First-principles data

[r2SCAN meta-GGA] CsAgMgTe2 (I-4m2), +3% uniaxial strain along [100], other dimensions held: energy difference ΔE with respect to the unstrained lattice = 4.497 meV per atom, uniaxial stress σ (positive in tension) = 1.381 GPa
[GGA-PBEsol] Si2CN4 (Aea2), +0.75% shear strain between [001] and [100]: energy difference ΔE with respect to the unstrained lattice = 0.188 meV per atom, stress in shear = 0.598 GPa